HfZr$_{2}$Pt$_{4}$Sb$_{4}$ (#121); PET-OMAD-S (machine-learned potential); Hill shear modulus: 44.26 GPa; VRH Young's modulus: 117.6 GPa; elastic constant C$_{11}$: 160.8 GPa; elastic constant C$_{12}$: 91.88 GPa; elastic constant C$_{13}$: 91.29 GPa; elastic constant C$_{33}$: 155.3 GPa
K$_{3}$NaAg$_{2}$SbBi (#44); PET-OMat-S (machine-learned potential); Hill shear modulus: 8.99 GPa; VRH Young's modulus: 22.83 GPa; largest normal-mode wavenumber at the simulation cell's Brillouin-zone center: 173.9 cm⁻¹; relative energy taking the Pm atomic ordering with 48% unlike-species pairs as zero: -0.203 meV per atom; ν$_{VRH}$: 0.270; v$_{L}$ (polycrystal): 2.619 km s⁻¹
Ta$_{3}$Rh (#63); PET-OMat-S (machine-learned potential); Hill shear modulus: 32.35 GPa; VRH Young's modulus: 92.12 GPa; ν$_{VRH}$: 0.424; v$_{L}$ (polycrystal): 3.949 km s⁻¹; transverse sound velocity v$_{t}$ of the polycrystalline aggregate: 1.437 km s⁻¹; Debye temperature derived from elastic moduli: 188.6 K
Co$_{9}$InSn$_{2}$ (#164); MACE-MPA-0 (machine-learned potential); Hill shear modulus: 40.72 GPa; VRH Young's modulus: 113.4 GPa; elastic constant C$_{11}$: 268.8 GPa; elastic constant C$_{12}$: 141.0 GPa; elastic constant C$_{13}$: 116.0 GPa; elastic constant C$_{33}$: 290.8 GPa
Hf$_{2}$ScN (#194); PET-OMat-S (machine-learned potential); Hill shear modulus: 63.20 GPa; VRH Young's modulus: 159.6 GPa; elastic constant C$_{11}$: 222.6 GPa; elastic constant C$_{12}$: 70.78 GPa; elastic constant C$_{13}$: 50.70 GPa; elastic constant C$_{33}$: 218.6 GPa
CoPd2 (Cmcm); MACE-MPA-0 (machine-learned potential); Hill shear modulus: 66.23 GPa; VRH Young's modulus: 175.8 GPa; ν$_{VRH}$: 0.327; v$_{L}$ (polycrystal): 4.927 km s⁻¹; transverse sound velocity v$_{t}$ of the polycrystalline aggregate: 2.496 km s⁻¹; Debye temperature derived from elastic moduli: 344.4 K
VCoSi (#189); MACE-MPA-0 (machine-learned potential); Hill shear modulus: 86.61 GPa; VRH Young's modulus: 226.8 GPa; elastic constant C$_{11}$: 296.6 GPa; elastic constant C$_{12}$: 118.1 GPa; elastic constant C$_{13}$: 177.9 GPa; elastic constant C$_{33}$: 242.3 GPa
YPt$_{2}$Al (#194); PET-MAD-S 1.6 (machine-learned potential); Hill shear modulus: 54.32 GPa; VRH Young's modulus: 141.3 GPa; elastic constant C$_{11}$: 214.7 GPa; elastic constant C$_{12}$: 104.3 GPa; elastic constant C$_{13}$: 73.90 GPa; elastic constant C$_{33}$: 153.1 GPa